Calculated properties

trigonal AgPt6Zn10 [P-31m] by r²SCAN → density of states at the Fermi level with spin-orbit coupling 0.32 per eV per atom
orthorhombic GaInSnY [Pmmm] by r²SCAN → incompressibility 66 GPa